DFT results

DFT (PBEsol) gives Ga2ScAlO6 (R3) an energy relative to the composition-weighted average of GaAlO3 and GaScO3 in their R32 forms of 2.860 meV atom⁻¹.